We ran DFT-HSE06 on GeBi2Te4 (space group R-3m) (at 4.5 GPa) and found that its theoretical band gap Eg is 0.58 eV. Measurements on GeBi2Te4 (R-3m) at ambient pressure find a band gap of 0.23 eV. When Pb2NbSnO6 (space group I4/m) is calculated with DFT-PBEsol, the volume per atom is 13.7 Å^3/atom.